Computed values

Crystal; Space group; Case; Method; Surface energy γ [J m⁻²]
Nb5MoSn2(0 0 1) surface; No. 115; outermost layer a half-occupied layer of Mo, subsurface Nb2Sn; r²SCAN; 2.17
Heusler Pd2HfAl(1 1 1) surface; No. 225; outermost layer a half-occupied layer of Al, subsurface Pd; r²SCAN; 1.73
ScCu4Sn(1 0 0) surface; No. 216; outermost layer a half-occupied layer of Sc, subsurface 2 Cu; r²SCAN; 1.27
AgAl5S8; F-43m; (110) surface, ending in S (out of AlS2) over AlS (out of AlS2) and AgAl3S4; r²SCAN; 0.61